Computed values

Q: What does PET-OMat-S (machine-learned potential) give for Sn2TeS (space group P4/mmm)?
A: The energy of mixing from SnTe and SnS in the Fm-3m structure is 85.17 meV/atom.